First-principles data

crystal; system; theory; remark; result
amorphous In-Zn-O with In:Zn = 1:2; "In atom (with a share of the trapped electrons; neighbours O at 2.16, 2.21, 2.24 and 2.25 Å; nearest metal Zn at 2.88 Å; 3.12 Å from the defect) at interstitial H (charge -1; as a hydroxyl; nearest metals Zn at 2.4 Å, Zn at 2.4 Å, In at 2.6 Å, In at 2.7 Å and Zn at 2.7 Å)"; HSE06 on r2SCAN geometries; "such values missed their lab check, which had only other elements; a learned potential made the glass; it may ionize in a larger cell; metals trap two of the electrons, and in HSE06 such forms are almost never as stable as charge +1; includes a lasting rearrangement of the glass; the sign means little, as η is near 1"; "quadrupole coupling C_Q of ¹¹⁵In 266 MHz; field-gradient asymmetry η 0.85"
monoclinic hafnium oxide; C_O-Si_Hf associate, 4-fold Hf-coordinated O site, mean distance 2.20 Å, total magnetic moment 0 μB for q = +2 and 1 μB for q = +1, metastable configuration for q = +2; HISS; "it has rearranged away from the named sites; one charge is never the lowest (negative U); such barriers missed their lab check, and real ones can be far lower"; "classical capture barrier from the configuration-coordinate curves (electron capture at charge +2) 1.20 eV; Marcus capture barrier (electron capture at charge +2) 1.00 eV"